First-principles data

Fe2RhAu, (100) film, about 8 Å thick ({110} on the underlying tetragonal axes); TM; magnetization M 1.74 μ_B/atom
MnAlSi (P4/nmm, tetragonal), (100) face, 9.5 Å film; MS-B86bl; magnetization M 0.72 μ_B/atom